wurtzite GaN in P63mc, Fe on Ga's site next to interstitial N, charge -1, spin 3/2, about Cs symmetry, nucleus: Fe with 5 N at 1.91 to 2.10 Å, part of the defect and with the most spin
functional: HSE06
remark: transition-metal guests' couplings missed their lab check; the orbital term is left out, and may be large
smallest-magnitude eigenvalue of the iron-57 hyperfine A-tensor: -3.06 MHz
principal value of A(⁵⁷Fe) with the middle absolute value: -10.8 MHz
largest-magnitude principal value of the ⁵⁷Fe hyperfine tensor: -29.3 MHz
⁵⁷Fe Fermi contact hyperfine term due to core spin polarization: -33.0 MHz